{"formula": "Si", "case": "point defect Cl_Si, charge +2, spin 1/2, about C2v symmetry, nucleus: Si with 4 Si at 2.35 to 2.36 Å, 5.68 Å from the atom with the most spin, mean of 4 alike", "xc": "HSE06", "remark": "the isotropic part lacks core polarization", "smallest-magnitude principal value of the ²⁹Si hyperfine tensor [MHz]": -12.6, "middle principal silicon-29 HFC value by magnitude [MHz]": -12.8, "largest-magnitude principal value of the ²⁹Si hyperfine tensor [MHz]": -15.6}
{"formula": "3C-SiC", "case": "point defect C_i, 3C polytype, charge 0, spin 1, about D2d symmetry, nucleus: Si with 4 C at 1.88 to 1.90 Å, 3.05 Å from the atom with the most spin, mean of 4 alike", "xc": "HSE06", "remark": "the isotropic part lacks core polarization", "smallest-magnitude principal value of the ²⁹Si hyperfine tensor [MHz]": -3.58, "middle principal silicon-29 HFC value by magnitude [MHz]": -3.64, "largest-magnitude principal value of the ²⁹Si hyperfine tensor [MHz]": -4.78}
{"formula": "β-Si3N4", "sg": "P63/m", "case": "Cr on Si's site, charge -2, spin 2, about Cs symmetry, nucleus: Si with 4 N at 1.66 to 1.75 Å, 3.01 Å from the atom with the most spin, mean of 2 alike", "xc": "HSE06", "remark": "the isotropic part lacks core polarization", "smallest-magnitude principal value of the ²⁹Si hyperfine tensor [MHz]": -6.30, "middle principal silicon-29 HFC value by magnitude [MHz]": -6.59, "largest-magnitude principal value of the ²⁹Si hyperfine tensor [MHz]": -8.26}
{"formula": "quartz (SiO2)", "sg": "No. 154", "case": "Ge_Si–C_Si, charge -1, spin 1/2, about C1 symmetry, nucleus: Si with 4 O at 1.58 to 1.63 Å, 3.25 Å from the atom with the most spin", "xc": "HSE06", "remark": "this charge is never the stable one; the isotropic part lacks core polarization", "smallest-magnitude principal value of the ²⁹Si hyperfine tensor [MHz]": -27.4, "middle principal silicon-29 HFC value by magnitude [MHz]": -27.5, "largest-magnitude principal value of the ²⁹Si hyperfine tensor [MHz]": -31.8}